DFT results

[r²SCAN] hexagonal ordered Cs0.5Na0.5LaO2 [P-6m2, no. 187] (remark: doubtful): hole mass (harmonic mean over directions) = 1.698 m_e
[MACE-MPA-0+D3(BJ) (machine-learned potential)] hexagonal Ca2SrBr6 (calcium strontium bromide) [P-62m, no. 189]: volume = 28 Å³/atom
[GGA-PBEsol] rhombohedral Ag2Si (silver silicide) [R-3m, no. 166], on the lattice of Li2Si: resistivity from phonons at 300 K (in the basal plane) = 14.28 μΩ cm, resistivity from phonons at 300 K (along c) = 26.51 μΩ cm, electron-phonon coupling constant λ = 0.444, electrons' mean free path at 300 K = 8.886 nm
[SevenNet-l3i5 (machine-learned potential)] Ti2Si [I4/mcm]: lowest optical phonon at the zone centre (negative if imaginary) = 135.1 cm⁻¹
[MACE-MPA-0 (machine-learned potential)] L12 Fe3Pt [Pm-3m], -1.2% biaxial strain in the (110) plane: lowest optical phonon at the zone centre (negative if imaginary) = 128.9 cm⁻¹
[r²SCAN] NaHfZrN3 [C2/m]: volume = 13 Å³/atom
[PBEsol+DMFT] Ta2Ga5Co [C222]: largest lasting moment of a d shell in the paramagnet = 0.812 μB, largest instantaneous moment of a d shell = 1.622 μB, mass enhancement of the quasiparticles = 1.717
[GGA-PBEsol] C54 TiGe2 [Fddd], +1% biaxial strain in the (001) plane: lowest optical phonon at the zone centre (negative if imaginary) = 89.15 cm⁻¹
[PET-OMAD-S (machine-learned potential)] monoclinic TiNbWN3 (titanium niobium tungsten nitride) [Cm, no. 8]: formation energy = -1.3 eV/atom
[MACE-MPA-0 (machine-learned potential)] tetragonal RbKAgNbO4 [I-4, no. 82] (remark: doubtful: the cell and its end members may not have kept one structure): energy of mixing from K2AgNbO4 and Rb2AgNbO4 in the I-4 structure = 8.719 meV/atom
[HSE] monoclinic SnSi4O9 [C2, no. 5], on the lattice of SnGe4O9: calculated smallest direct gap = 5.027 eV
[GGA-PBEsol] triclinic Na3InI5Cl [P1, no. 1] (remark: doubtful): hole mass (harmonic mean over directions) = 1.052 m_e